With HISS, we obtain for missing O atom near the interface of amorphous HfO$_{2}$ with amorphous In$_{2}$O$_{3}$ (z = 2.0 Å into a-HfO$_{2}$ (z = 0 at interface 1), bonding neighbors: 3 Hf, 1 In) (remark: one site in one model; shallow levels aren't counted; a lower state of another sort isn't counted; a lower structure may be missing) a most stable charge state over the full E$_{F}$ range of the a-In$_{2}$O$_{3}$ bandgap of 2 e.